Simulation summary

Compound	Case	Method	Remark	log10 of the site-normalized net reaction rate in s⁻¹ at 150 °C, with competing channels neglected	log10 of the site-normalized net reaction rate in s⁻¹ at 250 °C, with competing channels neglected	log10 of the site-normalized net reaction rate in s⁻¹ at 350 °C, with competing channels neglected
bare W(110) surface	reaction [C2H5O]* + Mo(NtBu)2(NMe2)2 → NMe2* + [C2H5O]Mo(NtBu)2(NMe2) (Mo(NtBu)2(NMe2)2 = bis(tert-butylimido)bis(dimethylamido)molybdenum) at a full inhibitor layer of ethanol (bound by EtOH → C2H5O* + ½ H2; 6.7 per nm²), less one molecule per cell,, 1.48 nm² slab cell, gas phase at 10 Pa	transition-state theory on rev-vdW-DF2//r2SCAN+rVV10	not checked against measurements; a higher saddle may lie on the way; an inhibitor lifts off the surface, over an unknown barrier; an unconfirmed saddle; the reference layer relaxed to a lower form; the separated products may be too high; with estimated vibrations	-37.7	-31.8	-27.7